When an O vacancy near the interface of amorphous HfO2 on amorphous In2O3 (0.6 Å into the amorphous In2O3 from interface 1, at a site bonded to 1 Hf + 2 In) is calculated with TASK (remark: one site in one model; the glass itself may hold the carrier; a lower state of another sort isn't counted; a lower structure may be missing; the same calculation in HSE06 missed its lab check), the (+2/0) charge transition level above the VBM of amorphous In2O3 is 1.64 eV.